Calculated properties

1. tetragonal LaMg6Sn2 (P4/mmm, tetragonal), (112)-oriented surface: r2SCAN surface energy 0.66 J/m²
2. monoclinic C4Ta2Ti3 (C2/m, monoclinic), (101)-oriented surface: r2SCAN surface energy 2.26 J/m²
3. monoclinic Cd3STe2 (Cc, monoclinic), temperature: 300: Boltzmann equation in r2SCAN mean lattice thermal conductivity at 300 K by the Boltzmann equation in r2SCAN 3.58 W/(m K), lattice thermal conductivity in its worst direction at 300 K by the Boltzmann equation in r2SCAN 3.42 W/(m K), ratio of the best direction's lattice thermal conductivity to the worst's at 300 K by the Boltzmann equation in r2SCAN 1.11, mean width of the phonons, as a share of their frequency, at 300 K by the Boltzmann equation in r2SCAN 2.05 %, share of the lattice thermal conductivity that is tunnelling between modes at 300 K by the Boltzmann equation in r2SCAN 2.88 %
4. HfAsTe (Immm): r2SCAN density 9.37 g/cm³, energy above competing phases 22 meV/atom, cohesive energy 4.73 eV/atom, states at Fermi level 0.12 per eV per atom
5. rhombohedral MgO6Sb3 (R-3, rhombohedral): r2SCAN+rVV10 density 5.95 g/cm³, energy above competing phases 231 meV/atom, cohesive energy 4.34 eV/atom, states at Fermi level 0.32 per eV per atom
6. CuZnGaTe3 (Cm), temperature: 300, grain: 20: Boltzmann equation in the hybrid HSE06 mean lattice thermal conductivity at 300 K by the Boltzmann equation in HSE06 9.19 W/(m K), lattice thermal conductivity in its worst direction at 300 K by the Boltzmann equation in HSE06 8.23 W/(m K), ratio of the best direction's lattice thermal conductivity to the worst's at 300 K by the Boltzmann equation in HSE06 1.24, mean width of the phonons, as a share of their frequency, at 300 K by the Boltzmann equation in HSE06 1.20 %, share of the lattice thermal conductivity that is tunnelling between modes at 300 K by the Boltzmann equation in HSE06 1.00 %, mean lattice thermal conductivity in HSE06 at 300 K in grains of 20 nm 2.19 W/(m K)
7. tetragonal CdCu2SiTe4 (I-42m, tetragonal): B3LYP volume 29.9 Å³ per atom
8. orthorhombic Sb4Sc5Se (Immm, orthorhombic): r2SCAN density 5.37 g/cm³, energy above competing phases 10 meV/atom, cohesive energy 4.54 eV/atom, states at Fermi level 0.26 per eV per atom
9. Cu2CdGeTeSe3 (Cm): r2SCAN shear modulus 24 GPa, Young's modulus 64 GPa
10. beta-niobium subnitride: r2SCAN, with independent particles film's extinction coefficient k at 365 nm 2.90, film's refractive index n at 365 nm 2.89
11. orthorhombic chromium orthovanadate, gap: HSE06, wavelength: 193, period: 100, width: 30, height: 240: Meep, on r2SCAN+U with the gap of HSE06 wire-grid extinction ratio at 193 nm 54.1 dB, wire-grid transmittance at 193 nm 10 %
12. cubic Ca3Cd8Pt4 (Fm-3m, cubic): PBEsol magnetic moment 0.00 μB per atom
13. orthorhombic Be2InN4Sb (Pmn21, orthorhombic): r2SCAN shear modulus 94 GPa, Young's modulus 237 GPa
14. monoclinic CHfTi2 (C2/m, monoclinic): r2SCAN shear modulus 59 GPa, Young's modulus 153 GPa
15. monoclinic In2Se4Te (C2/m, monoclinic): r2SCAN+rVV10 volume 28.7 Å³ per atom
16. tetragonal NbO4Ru (I41md, tetragonal): r2SCAN (remark: the magnetic order is undecided) largest atomic moment 0.59 μB, magnetisation 0.17 T, size of the spin polarisation at Fermi level 100 %, lead of parallel spins over the best other order 4 meV per magnetic atom